[DFT (r2SCAN)] Ag2 Pd1 Pt1 [P6₃/mmc]: unscreened free-carrier plasma energy ħω_p = 6.57 eV, minimum unscreened ħω_p over polarizations = 5.32 eV, plasmonic quality factor −ε_1/ε_2 at 633 nm = 0.53, fraction of incident sunlight absorbed by an opaque specimen = 33 %, daylight transmittance of a 10 nm film = 30 %, hyperbolic window width = 0.00 eV
[DFT (r2SCAN)] Ag2 Bi1 Ca8 [C2/m]: unscreened free-carrier plasma energy ħω_p = 2.46 eV, minimum unscreened ħω_p over polarizations = 2.18 eV, lowest plasmon energy = 9.95 eV, plasmonic quality factor −ε_1/ε_2 at 633 nm = 0.83, fraction of incident sunlight absorbed by an opaque specimen = 39 %, daylight transmittance of a 10 nm film = 49 %
[DFT (r2SCAN)] Mo1 Ni1 Si1 [P2₁/m]: unscreened free-carrier plasma energy ħω_p = 2.10 eV, minimum unscreened ħω_p over polarizations = 1.80 eV, lowest plasmon energy = 22.32 eV, fraction of incident sunlight absorbed by an opaque specimen = 45 %, daylight transmittance of a 10 nm film = 22 %, hyperbolic window width = 0.00 eV
[DFT (r2SCAN)] Fe3 Ni1 [P4/mmm]: unscreened free-carrier plasma energy ħω_p = 6.44 eV, minimum unscreened ħω_p over polarizations = 6.27 eV, lowest plasmon energy = 8.77 eV, plasmonic quality factor −ε_1/ε_2 at 633 nm = 0.23, fraction of incident sunlight absorbed by an opaque specimen = 34 %, daylight transmittance of a 10 nm film = 24 %
[DFT (r2SCAN)] Ge4 Y3 Zn4 [Immm]: unscreened free-carrier plasma energy ħω_p = 3.70 eV, minimum unscreened ħω_p over polarizations = 3.36 eV, lowest plasmon energy = 14.97 eV, fraction of incident sunlight absorbed by an opaque specimen = 48 %, daylight transmittance of a 10 nm film = 24 %, hyperbolic window width = 0.00 eV
[DFT (r2SCAN)] Al1 Ga1 Pt6 [P4/mmm]: unscreened free-carrier plasma energy ħω_p = 4.41 eV, minimum unscreened ħω_p over polarizations = 4.33 eV, lowest plasmon energy = 21.57 eV, fraction of incident sunlight absorbed by an opaque specimen = 41 %, daylight transmittance of a 10 nm film = 11 %, hyperbolic window width = 0.00 eV
[DFT (r2SCAN)] Al2 Cu1 Pd6 [P4₂/mnm]: unscreened free-carrier plasma energy ħω_p = 5.48 eV, minimum unscreened ħω_p over polarizations = 5.25 eV, plasmonic quality factor −ε_1/ε_2 at 633 nm = 0.43, fraction of incident sunlight absorbed by an opaque specimen = 34 %, daylight transmittance of a 10 nm film = 27 %, hyperbolic window width = 0.00 eV
[DFT (r2SCAN)] LaYPt2Si2 [P-3m1]: unscreened free-carrier plasma energy ħω_p = 4.76 eV, minimum unscreened ħω_p over polarizations = 3.03 eV, lowest plasmon energy = 14.97 eV, plasmonic quality factor −ε_1/ε_2 at 633 nm = 0.77, fraction of incident sunlight absorbed by an opaque specimen = 40 %, daylight transmittance of a 10 nm film = 47 %
[DFT (r2SCAN)] Cu1 La1 Si3 [I4mm]: unscreened free-carrier plasma energy ħω_p = 5.63 eV, minimum unscreened ħω_p over polarizations = 3.51 eV, lowest plasmon energy = 15.21 eV, plasmonic quality factor −ε_1/ε_2 at 633 nm = 0.05, fraction of incident sunlight absorbed by an opaque specimen = 36 %, daylight transmittance of a 10 nm film = 16 %
[DFT (r2SCAN)] Au1 Ge2 In3 Sr3 [P-62m]: unscreened free-carrier plasma energy ħω_p = 2.77 eV, minimum unscreened ħω_p over polarizations = 2.53 eV, lowest plasmon energy = 11.98 eV, interband transition threshold = 0.42 eV, plasmonic quality factor −ε_1/ε_2 at 633 nm = 0.10, fraction of incident sunlight absorbed by an opaque specimen = 43 %
[r²SCAN+rVV10] La4 P1 Te3 [I4/mmm]: unscreened free-carrier plasma energy ħω_p = 4.09 eV, minimum unscreened ħω_p over polarizations = 2.97 eV, lowest plasmon energy = 1.59 eV, spectral width of the transmission window above the plasmon = 0.00 eV, fraction of incident sunlight absorbed by an opaque specimen = 57 %, daylight transmittance of a 10 nm film = 68 %
[DFT (r2SCAN)] Al1 Ba1 Mg2 [Cmcm]: unscreened free-carrier plasma energy ħω_p = 3.15 eV, minimum unscreened ħω_p over polarizations = 2.84 eV, lowest plasmon energy = 9.72 eV, plasmonic quality factor −ε_1/ε_2 at 633 nm = 0.24, fraction of incident sunlight absorbed by an opaque specimen = 41 %, daylight transmittance of a 10 nm film = 22 %
[DFT (r2SCAN)] Co1 Nb1 Si1 [Pnma]: unscreened free-carrier plasma energy ħω_p = 1.63 eV, minimum unscreened ħω_p over polarizations = 1.30 eV, lowest plasmon energy = 21.64 eV, fraction of incident sunlight absorbed by an opaque specimen = 43 %, daylight transmittance of a 10 nm film = 18 %, hyperbolic window width = 0.00 eV
[DFT (r2SCAN)] ZnAlCr4S8 [F-43m]: unscreened free-carrier plasma energy ħω_p = 2.30 eV, lowest plasmon energy = 0.98 eV, spectral width of the transmission window above the plasmon = 0.80 eV, fraction of incident sunlight absorbed by an opaque specimen = 74 %, daylight transmittance of a 10 nm film = 61 %, average imaginary part of the interband relative permittivity (800–2500 nm) = 2.4
[DFT (r2SCAN)] Al1 La2 Ni2 [Cmmm]: unscreened free-carrier plasma energy ħω_p = 3.86 eV, minimum unscreened ħω_p over polarizations = 2.79 eV, lowest plasmon energy = 12.07 eV, plasmonic quality factor −ε_1/ε_2 at 633 nm = 0.14, fraction of incident sunlight absorbed by an opaque specimen = 39 %, daylight transmittance of a 10 nm film = 22 %
[DFT (r2SCAN)] B5 La2 Os2 Re1 [C2]: unscreened free-carrier plasma energy ħω_p = 2.19 eV, minimum unscreened ħω_p over polarizations = 1.63 eV, lowest plasmon energy = 15.67 eV, fraction of incident sunlight absorbed by an opaque specimen = 52 %, daylight transmittance of a 10 nm film = 25 %, hyperbolic window width = 0.00 eV
[r²SCAN+rVV10] mercury monohydride (HgH) [Fddd]: unscreened free-carrier plasma energy ħω_p = 1.51 eV, minimum unscreened ħω_p over polarizations = 0.03 eV, lowest plasmon energy = 5.97 eV, interband transition threshold = 0.90 eV, fraction of incident sunlight absorbed by an opaque specimen = 57 %, daylight transmittance of a 10 nm film = 27 %
[DFT (r2SCAN)] Ba3 Co4 Si16 [I4/mmm]: unscreened free-carrier plasma energy ħω_p = 3.07 eV, minimum unscreened ħω_p over polarizations = 2.94 eV, lowest plasmon energy = 15.39 eV, fraction of incident sunlight absorbed by an opaque specimen = 42 %, daylight transmittance of a 10 nm film = 23 %, hyperbolic window width = 0.00 eV
[r²SCAN+rVV10] La6TeBr8 [R-3]: unscreened free-carrier plasma energy ħω_p = 2.71 eV, minimum unscreened ħω_p over polarizations = 0.24 eV, lowest plasmon energy = 3.06 eV, spectral width of the transmission window above the plasmon = 0.00 eV, plasmonic quality factor −ε_1/ε_2 at 633 nm = 0.22, fraction of incident sunlight absorbed by an opaque specimen = 52 %
[DFT (r2SCAN)] Y2MgAu3Al4 [P-4m2]: unscreened free-carrier plasma energy ħω_p = 5.13 eV, minimum unscreened ħω_p over polarizations = 4.28 eV, lowest plasmon energy = 13.95 eV, plasmonic quality factor −ε_1/ε_2 at 633 nm = 0.01, fraction of incident sunlight absorbed by an opaque specimen = 40 %, daylight transmittance of a 10 nm film = 33 %
[DFT (r2SCAN)] Hf4 Nb1 Zn3 [P4/mmm]: unscreened free-carrier plasma energy ħω_p = 3.83 eV, minimum unscreened ħω_p over polarizations = 2.08 eV, lowest plasmon energy = 16.71 eV, fraction of incident sunlight absorbed by an opaque specimen = 44 %, daylight transmittance of a 10 nm film = 21 %, hyperbolic window width = 0.00 eV
[DFT (r2SCAN)] Sn1 Zn12 [I4/mmm]: unscreened free-carrier plasma energy ħω_p = 7.02 eV, minimum unscreened ħω_p over polarizations = 6.80 eV, lowest plasmon energy = 12.43 eV, plasmonic quality factor −ε_1/ε_2 at 633 nm = 1.6, fraction of incident sunlight absorbed by an opaque specimen = 13 %, daylight transmittance of a 10 nm film = 10 %
[DFT (r2SCAN)] Ba1 Pt1 Si2 Sn1 [I4mm]: unscreened free-carrier plasma energy ħω_p = 4.78 eV, minimum unscreened ħω_p over polarizations = 3.71 eV, lowest plasmon energy = 13.07 eV, fraction of incident sunlight absorbed by an opaque specimen = 44 %, daylight transmittance of a 10 nm film = 26 %, hyperbolic window width = 0.00 eV
[DFT (r2SCAN)] Ge2 Ir1 Pd1 Y1 [I-4m2]: unscreened free-carrier plasma energy ħω_p = 3.60 eV, minimum unscreened ħω_p over polarizations = 3.30 eV, lowest plasmon energy = 15.34 eV, fraction of incident sunlight absorbed by an opaque specimen = 44 %, daylight transmittance of a 10 nm film = 31 %, hyperbolic window width = 0.00 eV